Simulation summary

Q: What does r2SCAN meta-GGA give for a (001)-oriented InGaTe3 surface (space group P21/c) (11.0 Å thick film)?
A: The CBM depth below vacuum is 4.24 eV.

Q: What does r2SCAN meta-GGA give for a neutral scandium-on-cobalt antisite in ScRh2CoB (space group P4/mmm) (supercell size: 30 atoms)?
A: The electronic DOS in a window of about ±0.4 eV centered on the Fermi energy is 0.350 states/eV per atom, the spin polarization near the Fermi level is -31.61 %, the total magnetization of the cell is 3.722 μ_B and the maximum spin magnetic moment on a single atom is 1.124 μ_B.

Task: estimate the DFT-LDA result for a thin film exposing the (110) face of WRh8 (~11 Å thick ({100} of the parent cubic lattice), outermost Rh replaced by Co).
Answer: electronic DOS in a window of about ±0.2 eV centered on the Fermi energy 1.469 states/eV per atom, spin polarization near the Fermi level -32.07 % and maximum spin magnetic moment on a single atom 1.265 μ_B

Task: estimate the HSE06 hybrid DFT result for a neutral Se-on-Au antisite in K3AuSe2 (space group R-3c) (24-atom cell, from the pure elements) (remark: doubtful: it includes the strain energy of another functional's geometry).
Answer: energy of formation 1.37 eV

Q: What does SevenNet-0 (machine-learned potential) give for Hf6Co4SiGe5 (space group Cm)?
A: The bulk elastic modulus is 165 GPa.

Q: What does r2SCAN meta-GGA give for the (11-20) surface of NiAgCu2 (space group R-3m) (6.6 Å film)?
A: The WF is 4.30 eV.

Q: What does optPBE-vdW give for a (100)-oriented Hf2IrSi2 surface (space group P4/mbm) (12.4 Å thick film)?
A: The WF is 4.12 eV.

Q: What does r2SCAN meta-GGA give for an indium dopant on a cadmium site in CdHg2Zn2S5 (space group R3m) (1 of 4 replaced)?
A: The cell parameter a is 3.997 Å, the cell length c is 50.55 Å, the average distance from the dopant site to its 4 nearest neighbors is 2.485 Å and the change in cell volume per atom is 0.529 %.

Q: What does r2SCAN meta-GGA give for a (100) film of Pt2Al (about 11 Å thick)?
A: The electronic DOS in a window of about ±0.2 eV centered on the Fermi energy is 0.372 states/eV per atom.

Q: What does DFT (PBEsol) give for a neutral aluminum-on-nickel antisite (site 4 of 4) in Ta2Ni9Al (space group P4/mmm) (supercell size: 48 atoms)?
A: The electronic DOS in a window of about ±0.4 eV centered on the Fermi energy is 0.821 states/eV per atom.

Q: What does PET-OMat-S (machine-learned potential) give for the (010) surface of LiAuP2 (space group C2/m) (4.8 Å film)?
A: The surface formation energy is 0.35 J/m2.

Task: estimate the DFT-LDA result for Ba8Bi5Se (space group I-4).
Answer: electronic DOS in a window of about ±0.4 eV centered on the Fermi energy 0.696 states/eV per atom

Task: estimate the r2SCAN meta-GGA result for a (110)-oriented Mg4Ga2N surface (space group I41/amd) (4.5 Å thick film) (remark: doubtful).
Answer: electronic DOS in a window of about ±0.2 eV centered on the Fermi energy 0.224 states/eV per atom

Task: estimate the MACE-MPA-0 (machine-learned potential) result for Sc4BBr3Cl2 (space group C2/m).
Answer: bulk elastic modulus 28 GPa

Task: estimate the PET-OMat-S (machine-learned potential) result for P substituting for Sb (site 2 of 3) in SbTe (space group P-3m1) (1 in 24) (remark: doubtful: it includes the strain energy of another functional's geometry).
Answer: energy of substitution 0.84 eV

Task: estimate the DFT (PBEsol) result for a silver dopant on a zinc site in Sc4ZrZn (space group P4/mmm) (1 of 4 replaced).
Answer: electronic DOS in a window of about ±0.4 eV centered on the Fermi energy 1.356 states/eV per atom